Calculations on the reaction BH3(g) → BH2* + H* (dissociative adsorption; BH2 goes to the Ge atom and H to the Si atom) at two bonded surface atoms (bare Si and bare Ge) on otherwise H-covered Si(110) (1.25 nm² cell) with HSE06-D3(BJ)//r2SCAN+rVV10 (remark: r2SCAN+rVV10 missed its lab check on barriers) yield an activation barrier from the adsorbed state of 0.06 eV, a transition state energy with respect to the isolated reactants of -1.55 eV and a reverse activation energy of 0.32 eV.
With ωB97M-V//r2SCAN+rVV10, we obtain for the reaction PH3(g) + H* → PH2* + H2(g) (exchange with a surface group; the two bonds swap partners) at a surface Si atom on H-terminated Si(001)-(2×1) under −1.5% in-plane strain (lateral cell area of 2.29 nm²) (remark: not checked against measurements) an activation barrier from the adsorbed state of 2.57 eV, a transition state energy with respect to the isolated reactants of 2.31 eV, a ΔE‡_rev (adsorbed products) of 2.57 eV and an effective energy barrier including the desorption step (largest climb from any state to any later state) of 2.57 eV.
Calculations on the reaction HCl(g) → Cl* + H* (dissociative adsorption) at the two atoms of one dimer (bare As and bare As) on clean GaAs(001)-c(4×4)β (the dimer is the middle one of its block, 1.28 nm² cell) with HSE06-D3(BJ)//r2SCAN+rVV10 (remark: r2SCAN+rVV10 missed its lab check on barriers) yield an activation barrier from the adsorbed state of 0.96 eV, a transition state energy with respect to the isolated reactants of 0.73 eV, a reverse activation energy of 0.19 eV and an overall barrier height, largest energy difference between any state and a later, higher one of 0.96 eV.
Calculations on the reaction Si-O + HF → Si-F + H-O of one molecule with one Si-O bond in BPSG (Si28B6P4O75 model, Si:B:P = 14:3:2) (for the bond that gave the lowest TS in the search) with r2SCAN+rVV10 (remark: barely checked against measurements; the glass is a bond-switching model; probably about 0.2 eV too low, to judge by coupled cluster on molecules) yield a ΔE‡ relative to the molecule's lowest minimum beside the bond of 0.89 eV.
With HSE06-D3(BJ)//r2SCAN+rVV10, we obtain for the reaction C3H8(g) → CH(CH3)2* + H* (dissociative adsorption; CH(CH3)2 goes to the Ga rest atom and H to the Ga adatom) at an adatom and the nearest rest atom (bare Ga and bare Ga) on GaN(0001)-(2×2)-Ga_ad, clean surface (lateral cell area of 1.05 nm²) (remark: r2SCAN+rVV10 missed its lab check on barriers) an activation barrier from the adsorbed state of 1.51 eV, a transition state energy with respect to the isolated reactants of 1.07 eV, a reverse activation energy of 1.54 eV and an overall barrier height, largest energy difference between any state and a later, higher one of 1.51 eV.
Calculations on the reaction SiHCl3(g) → SiHCl2* + Cl* (dissociative adsorption) at two bonded surface atoms (bare Ge and bare Ge) on hydrogen-passivated germanium (110) surface outside the reaction site (lateral cell area of 1.36 nm²) with RPBE//r2SCAN+rVV10 (remark: r2SCAN+rVV10 missed its lab check on barriers) yield an activation barrier from the adsorbed state of 0.70 eV, a transition state energy with respect to the isolated reactants of 0.94 eV, a reverse activation energy of 1.32 eV and an overall barrier height, largest energy difference between any state and a later, higher one of 0.94 eV.
With HSE06-D3(BJ)//r2SCAN+rVV10, we obtain for the reaction HfCl4 → HfCl3* + Cl* (dissociative adsorption) on pristine InP(110) surface (lateral cell area of 1.47 nm²) (remark: r2SCAN+rVV10 missed its lab check on barriers) an activation barrier from the adsorbed state of 0.46 eV, a transition state energy with respect to the isolated reactants of -1.30 eV and a reverse activation energy of 0.10 eV.
With optB88-vdW//r2SCAN+rVV10, we obtain for the reaction Mo(C6H6)2 → C12H11Mo* + H* (by C-H scission, on the surface's metal atoms) at a full inhibitor layer of aniline (bound by aniline → C6H6N* + ½ H2; 4.5 per nm²), less one molecule per cell, on pristine TiN(100) (slab cell with a surface area of 1.78 nm²) (remark: not checked against measurements; other bonds change too) an Ea from the adsorbed state of 1.16 eV.
Calculations on the ligand transfer F* + AlCl(CH3)2 → CH3* + AlFCl(CH3), which hands CH3 to a top Si atom (originally bonded to 3 O and 1 F) on alpha-cristobalite SiO2 (101) surface bearing 4.9 F per square nanometre (A = 1.63 nm² per surface cell) with RPBE//r2SCAN+rVV10 (remark: r2SCAN+rVV10 missed its lab check on barriers; a higher saddle may lie on the way) yield an intrinsic activation energy (relative to the adsorbed reactant) of 0.97 eV, a TS energy relative to separated reactants of 1.13 eV, a backward barrier from an intermediate of 1.55 eV and an overall activation barrier including product desorption (maximum energy increase from any state to a subsequent one) of 1.13 eV.
Calculations on the reaction C2H4(g) → C2H4* (addition to dangling bonds; one C atom bonds to each site) at two neighbouring top atoms (bare C and bare C) on otherwise H-covered 4H-SiC(000-1) (0.98 nm² cell) with ωB97M-V//r2SCAN+rVV10 (remark: r2SCAN+rVV10 missed its lab check on barriers; a spin crossing wasn't calculated; a structure isn't fully relaxed; its electronic state is in doubt) yield an activation barrier from the adsorbed state of 0.07 eV and an overall barrier height, largest energy difference between any state and a later, higher one of 0.07 eV.
With optB88-vdW//r2SCAN+rVV10, we obtain for the reaction C3H7O* + H* → iPrOH at a full inhibitor layer of isopropanol (bound by iPrOH + OH* → C3H7O* + H2O; 3.6 per nm²) on amorphous Al2O3 with 7.2 OH per nm² (1.11 nm² cell) (remark: r2SCAN+rVV10 missed its lab check on layers' densities and losses; one patch of a glass that a learned potential made; the slab has a lower form) an Ea of 0.79 eV, a reaction energy to the adsorbed products of 0.33 eV, a reaction energy to the separated products of 1.56 eV and a product desorption energy of 1.22 eV.
With optB88-vdW//r2SCAN+rVV10, we obtain for the reaction C6H4N3* + H2O → benzotriazole + OH* at a full inhibitor layer of benzotriazole (bound by benzotriazole → C6H4N3* + ½ H2; 4.7 per nm²) on clean Cu(111) (slab cell with a surface area of 1.48 nm²) (remark: r2SCAN+rVV10 missed its lab check on layers' densities and losses; includes a rearrangement of the surface) an Ea from the adsorbed state of 0.08 eV.